Within r²SCAN+rVV10, Rb2RuBr6 in No. 225 is found to have a mean Bader basin volume (Rb) of 27.5 Å³, a mean Bader basin volume (Ru) of 13.9 Å³ and a mean Bader basin volume (Br) of 34.4 Å³.